With rev-vdW-DF2, we obtain for the reaction Ru(cod)(CO)3(g) + 19 H2O(g) → Ru(s) + 11 CO2(g) + 25 H2(g) (cod: 1,5-cyclooctadiene) (remark: this method missed its lab check, putting depositions too far uphill) an electronic energy of reaction of 7.94 eV, a free energy of reaction, ΔGr, at 200 °C and a partial pressure of 1 bar for each gas of -4.78 eV, a free energy of reaction, ΔGr, at 300 °C and a partial pressure of 1 bar for each gas of -6.50 eV and a free energy of reaction, ΔGr, at 400 °C and a partial pressure of 1 bar for each gas of -8.29 eV.

Calculations on the reaction CoCp(CO)2(g) + 3 SiH2Cl2(g) → CoSi2(s) + SiCl2(g) + 5/2 C2H2(g) + 2 CO(g) + H2(g) + 4 HCl(g) with optB88-vdW//rev-vdW-DF2 (remark: this method missed its lab check, putting depositions too far uphill) yield an electronic energy of reaction of 9.99 eV, a free energy of reaction, ΔGr, at 200 °C and a partial pressure of 1 bar for each gas of 5.13 eV, a free energy of reaction, ΔGr, at 300 °C and a partial pressure of 1 bar for each gas of 4.22 eV and a free energy of reaction, ΔGr, at 400 °C and a partial pressure of 1 bar for each gas of 3.31 eV.

With optB88-vdW//rev-vdW-DF2, we obtain for the reaction Pt(CH3)2(cod)(g) + SiH3N(CH3)2(g) → PtSi(s) + CH3NCH2(g) + 5 C2H2(g) + 6 H2(g) (cod: 1,5-cyclooctadiene) (remark: this method missed its lab check, putting depositions too far uphill) an electronic energy of reaction of 12.40 eV, a free energy of reaction, ΔGr, at 200 °C and a partial pressure of 1 bar for each gas of 4.00 eV, a free energy of reaction, ΔGr, at 300 °C and a partial pressure of 1 bar for each gas of 2.56 eV and a free energy of reaction, ΔGr, at 400 °C and a partial pressure of 1 bar for each gas of 1.10 eV.

Calculations on the reaction MoCp(CO)2(NO)(g) + 2 HCHO(g) → Mo(s) + CO2(g) + 2 C2H2(g) + HCN(g) + 3 CO(g) + 2 H2(g) with RPBE//rev-vdW-DF2 (remark: this method missed its lab check, putting depositions too far uphill) yield an electronic energy of reaction of 5.22 eV, a free energy of reaction, ΔGr, at 200 °C and a partial pressure of 1 bar for each gas of 0.46 eV, a free energy of reaction, ΔGr, at 300 °C and a partial pressure of 1 bar for each gas of -0.40 eV and a free energy of reaction, ΔGr, at 400 °C and a partial pressure of 1 bar for each gas of -1.26 eV.

With RPBE//rev-vdW-DF2, we obtain for the reaction NbBr5(g) + Si2Cl6(g) + 11/2 H2(g) → NbSi2(s) + 5 HBr(g) + 6 HCl(g) (remark: this method missed its lab check, putting depositions too far uphill) an electronic energy of reaction of 5.84 eV, a free energy of reaction, ΔGr, at 200 °C and a partial pressure of 1 bar for each gas of 3.24 eV, a free energy of reaction, ΔGr, at 300 °C and a partial pressure of 1 bar for each gas of 2.72 eV and a free energy of reaction, ΔGr, at 400 °C and a partial pressure of 1 bar for each gas of 2.21 eV.

Calculations on the reaction TiI4(g) + 4 SiH3N(CH3)2(g) → TiSi2(s) + 4 CH3NCH2(g) + 2 SiI2(g) + 8 H2(g) with optB88-vdW//rev-vdW-DF2 (remark: this method missed its lab check, putting depositions too far uphill) yield an electronic energy of reaction of 8.69 eV, a free energy of reaction, ΔGr, at 200 °C and a partial pressure of 1 bar for each gas of 2.21 eV, a free energy of reaction, ΔGr, at 300 °C and a partial pressure of 1 bar for each gas of 1.08 eV and a free energy of reaction, ΔGr, at 400 °C and a partial pressure of 1 bar for each gas of -0.07 eV.

Calculations on NiSi₂(s) growth from the gas-phase reactants Ni(PF₃)₄ + 2 SiCl₄ + 4 H₂ with 4 PF₃ and 8 HCl as gaseous by-products with r2SCAN+rVV10//rev-vdW-DF2 (remark: this method missed its lab check, putting depositions too far uphill) yield an electronic energy of reaction of 7.86 eV, a free energy of reaction, ΔGr, at 200 °C and a partial pressure of 1 bar for each gas of 3.77 eV, a free energy of reaction, ΔGr, at 300 °C and a partial pressure of 1 bar for each gas of 2.97 eV and a free energy of reaction, ΔGr, at 400 °C and a partial pressure of 1 bar for each gas of 2.18 eV.

Calculations on the reaction Rh(CH2CHCH2)(CO)2(g) + 17/2 O3(g) → Rh(s) + 5 CO2(g) + 2 H2(g) + 17/2 O2(g) + 1/2 H2O(g) with RPBE//rev-vdW-DF2 (remark: this method missed its lab check, putting depositions too far uphill) yield an electronic energy of reaction of -30.27 eV, a free energy of reaction, ΔGr, at 200 °C and a partial pressure of 1 bar for each gas of -34.36 eV, a free energy of reaction, ΔGr, at 300 °C and a partial pressure of 1 bar for each gas of -35.18 eV and a free energy of reaction, ΔGr, at 400 °C and a partial pressure of 1 bar for each gas of -35.99 eV.

Calculations on MoSi₂(s) growth from the gas-phase reactants Mo(CO)₆ + 2 SiHCl₃ + 2 H₂ with 6 CO and 6 HCl as gaseous by-products with optB88-vdW//rev-vdW-DF2 (remark: this method missed its lab check, putting depositions too far uphill) yield an electronic energy of reaction of 8.68 eV, a free energy of reaction, ΔGr, at 200 °C and a partial pressure of 1 bar for each gas of 3.64 eV, a free energy of reaction, ΔGr, at 300 °C and a partial pressure of 1 bar for each gas of 2.66 eV and a free energy of reaction, ΔGr, at 400 °C and a partial pressure of 1 bar for each gas of 1.70 eV.

With rev-vdW-DF2, we obtain for the reaction CoH(PF3)4(g) + 1/2 AlCl3(g) → Co(s) + 1/2 AlCl(g) + 4 PF3(g) + HCl(g) (remark: this method missed its lab check, putting depositions too far uphill) an electronic energy of reaction of 3.79 eV, a free energy of reaction, ΔGr, at 200 °C and a partial pressure of 1 bar for each gas of 0.48 eV, a free energy of reaction, ΔGr, at 300 °C and a partial pressure of 1 bar for each gas of -0.15 eV and a free energy of reaction, ΔGr, at 400 °C and a partial pressure of 1 bar for each gas of -0.76 eV.

Calculations on the reaction 3 Ir(C2H4)2Cp(g) + 10 SiH3Cl(g) → Ir3Si5(s) + 3 CpH(g) + 5 SiCl2(g) + 6 C2H4(g) + 27/2 H2(g) with RPBE//rev-vdW-DF2 (remark: this method missed its lab check, putting depositions too far uphill) yield an electronic energy of reaction of 0.58 eV, a free energy of reaction, ΔGr, at 200 °C and a partial pressure of 1 bar for each gas of -9.21 eV, a free energy of reaction, ΔGr, at 300 °C and a partial pressure of 1 bar for each gas of -11.06 eV and a free energy of reaction, ΔGr, at 400 °C and a partial pressure of 1 bar for each gas of -12.92 eV.

With rev-vdW-DF2, we obtain for the reaction IrH(PF3)4(g) + 6 H2(g) + 11/3 NH3(g) → Ir(s) + 11/6 N2(g) + 4 PH3(g) + 12 HF(g) (remark: this method missed its lab check, putting depositions too far uphill) an electronic energy of reaction of 10.69 eV, a free energy of reaction, ΔGr, at 200 °C and a partial pressure of 1 bar for each gas of 4.70 eV, a free energy of reaction, ΔGr, at 300 °C and a partial pressure of 1 bar for each gas of 3.53 eV and a free energy of reaction, ΔGr, at 400 °C and a partial pressure of 1 bar for each gas of 2.37 eV.

Calculations on the reaction 3/13 Al3Ti(s) + Ti(CH3)Cl3(g) → 9/13 AlCl3(s) + TiC(s) + 3/13 TiCl4(g) + 3/2 H2(g) with rev-vdW-DF2 (remark: this method missed its lab check, putting depositions too far uphill) yield an electronic energy of reaction of -1.64 eV, a free energy of reaction, ΔGr, at 200 °C and a partial pressure of 1 bar for each gas of -1.83 eV, a free energy of reaction, ΔGr, at 300 °C and a partial pressure of 1 bar for each gas of -1.82 eV and a free energy of reaction, ΔGr, at 400 °C and a partial pressure of 1 bar for each gas of -1.82 eV.

Calculations on the reaction 28 TiAl(s) + Al(C2H5)3(g) → 29/2 TiAl2(s) + 15/2 TiH2(s) + 6 TiC(s) with RPBE//rev-vdW-DF2 (remark: this method missed its lab check, putting depositions too far uphill) yield an electronic energy of reaction of -11.81 eV, a free energy of reaction, ΔGr, at 200 °C and a partial pressure of 1 bar for each gas of -10.41 eV, a free energy of reaction, ΔGr, at 300 °C and a partial pressure of 1 bar for each gas of -9.89 eV and a free energy of reaction, ΔGr, at 400 °C and a partial pressure of 1 bar for each gas of -9.38 eV.

With RPBE//rev-vdW-DF2, we obtain for the reaction 3 MoH2Cp2(g) + SiH3N(CH3)2(g) → Mo3Si(s) + 6 CpH(g) + CH3NCH2(g) + 2 H2(g) (remark: this method missed its lab check, putting depositions too far uphill) an electronic energy of reaction of -0.41 eV, a free energy of reaction, ΔGr, at 200 °C and a partial pressure of 1 bar for each gas of -4.15 eV, a free energy of reaction, ΔGr, at 300 °C and a partial pressure of 1 bar for each gas of -4.93 eV and a free energy of reaction, ΔGr, at 400 °C and a partial pressure of 1 bar for each gas of -5.69 eV.

With RPBE//rev-vdW-DF2, we obtain for the reaction Ti(CH3)2Cp2(g) + 7 AlH3(N(CH3)3)(g) → Al3Ti(s) + 2 AlCp(g) + 2 AlH2(CH3)(g) + 7 N(CH3)3(g) + 17/2 H2(g) (remark: this method missed its lab check, putting depositions too far uphill) an electronic energy of reaction of 1.22 eV, a free energy of reaction, ΔGr, at 200 °C and a partial pressure of 1 bar for each gas of -6.68 eV, a free energy of reaction, ΔGr, at 300 °C and a partial pressure of 1 bar for each gas of -8.19 eV and a free energy of reaction, ΔGr, at 400 °C and a partial pressure of 1 bar for each gas of -9.70 eV.

With rev-vdW-DF2, we obtain for the reaction 4 Al3Ti(s) + TiCpCl3(g) → AlCl3(s) + 5 TiC(s) + 11 Al(s) + 5/2 H2(g) (remark: this method missed its lab check, putting depositions too far uphill) an electronic energy of reaction of -3.36 eV, a free energy of reaction, ΔGr, at 200 °C and a partial pressure of 1 bar for each gas of -4.58 eV, a free energy of reaction, ΔGr, at 300 °C and a partial pressure of 1 bar for each gas of -4.71 eV and a free energy of reaction, ΔGr, at 400 °C and a partial pressure of 1 bar for each gas of -4.83 eV.

With rev-vdW-DF2, we obtain for the reaction 13 CoSi2(s) + Co(acac)2(g) → 14 CoSi(s) + 2 SiO2(s) + 10 SiC(s) + 7 H2(g) (acac: acetylacetonate) (remark: this method missed its lab check, putting depositions too far uphill) an electronic energy of reaction of -13.30 eV, a free energy of reaction, ΔGr, at 200 °C and a partial pressure of 1 bar for each gas of -16.89 eV, a free energy of reaction, ΔGr, at 300 °C and a partial pressure of 1 bar for each gas of -17.33 eV and a free energy of reaction, ΔGr, at 400 °C and a partial pressure of 1 bar for each gas of -17.77 eV.

With rev-vdW-DF2, we obtain for the reaction 1/2 [RhCl(CO)2]2(g) + 2 SiH2I2(g) → RhSi(s) + SiI4(g) + 2 CO(g) + 3/2 H2(g) + HCl(g) (remark: this method missed its lab check, putting depositions too far uphill) an electronic energy of reaction of -0.19 eV, a free energy of reaction, ΔGr, at 200 °C and a partial pressure of 1 bar for each gas of -2.01 eV, a free energy of reaction, ΔGr, at 300 °C and a partial pressure of 1 bar for each gas of -2.35 eV and a free energy of reaction, ΔGr, at 400 °C and a partial pressure of 1 bar for each gas of -2.69 eV.

Calculations on the reaction Co(iPr-dad)2(g) + Al(CH3CH(CH2)CH3)3(g) → CoAl(s) + 8 CH3CCH(g) + 4 HCN(g) + 23/2 H2(g) (iPr-dad: 1,4-diisopropyl-1,4-diazabutadiene) with RPBE//rev-vdW-DF2 (remark: this method missed its lab check, putting depositions too far uphill) yield an electronic energy of reaction of 22.15 eV, a free energy of reaction, ΔGr, at 200 °C and a partial pressure of 1 bar for each gas of 3.39 eV, a free energy of reaction, ΔGr, at 300 °C and a partial pressure of 1 bar for each gas of 0.19 eV and a free energy of reaction, ΔGr, at 400 °C and a partial pressure of 1 bar for each gas of -3.02 eV.

Calculations on the reaction 7/3 Al(CH3CH(CH2)CH3)3(g) + 1/3 [CuI]3(g) → CuAl2(s) + 1/3 AlI3(g) + 7 CH3C(CH2)CH3(g) + 7/2 H2(g) with RPBE//rev-vdW-DF2 (remark: this method missed its lab check, putting depositions too far uphill) yield an electronic energy of reaction of 2.21 eV, a free energy of reaction, ΔGr, at 200 °C and a partial pressure of 1 bar for each gas of -4.46 eV, a free energy of reaction, ΔGr, at 300 °C and a partial pressure of 1 bar for each gas of -5.64 eV and a free energy of reaction, ΔGr, at 400 °C and a partial pressure of 1 bar for each gas of -6.83 eV.

Calculations on the reaction 2 RuCl4(g) + 17 SiH2Cl2(g) → Ru2Si3(s) + 14 SiHCl3(g) + 10 H2(g) with RPBE//rev-vdW-DF2 (remark: this method missed its lab check, putting depositions too far uphill) yield an electronic energy of reaction of -12.20 eV, a free energy of reaction, ΔGr, at 200 °C and a partial pressure of 1 bar for each gas of -13.96 eV, a free energy of reaction, ΔGr, at 300 °C and a partial pressure of 1 bar for each gas of -14.25 eV and a free energy of reaction, ΔGr, at 400 °C and a partial pressure of 1 bar for each gas of -14.57 eV.

With r2SCAN+rVV10//rev-vdW-DF2, we obtain for the reaction 2 Ni(iPr-dad)2(g) + 1/2 Si2Cl6(g) → Ni2Si(s) + 4 CH3CHCH2(g) + 4 CH3CN(g) + 4 C2H2(g) + 4 HCN(g) + 13/2 H2(g) + 3 HCl(g) (iPr-dad: 1,4-diisopropyl-1,4-diazabutadiene) (remark: this method missed its lab check, putting depositions too far uphill) an electronic energy of reaction of 26.89 eV, a free energy of reaction, ΔGr, at 200 °C and a partial pressure of 1 bar for each gas of 6.37 eV, a free energy of reaction, ΔGr, at 300 °C and a partial pressure of 1 bar for each gas of 2.73 eV and a free energy of reaction, ΔGr, at 400 °C and a partial pressure of 1 bar for each gas of -0.91 eV.

Calculations on the reaction 2 Al(C2H5)3(g) + 1/2 [RhCl3]2(g) → RhAl(s) + AlCl3(g) + 3 C2H4(g) + 3 C2H6(g) with r2SCAN+rVV10//rev-vdW-DF2 (remark: this method missed its lab check, putting depositions too far uphill) yield an electronic energy of reaction of -6.57 eV, a free energy of reaction, ΔGr, at 200 °C and a partial pressure of 1 bar for each gas of -9.26 eV, a free energy of reaction, ΔGr, at 300 °C and a partial pressure of 1 bar for each gas of -9.78 eV and a free energy of reaction, ΔGr, at 400 °C and a partial pressure of 1 bar for each gas of -10.29 eV.